DFT results

MgCu2SbS4 (I-42m), neutral Mg vacancy, 32-atom cell, from the pure elements by r2SCAN+D3(BJ)+SOC (remark: doubtful: it includes the strain energy of another functional's geometry) -> formation energy E_f 2.9 eV
monoclinic CaMg3Zn (P2_1/m, No. 11), (010) surface, 4.3 Å thin film by HISS (remark: doubtful) -> near-Fermi-level density of states (DOS, window half-width ≈ 0.2 eV) 0.606 states/eV per atom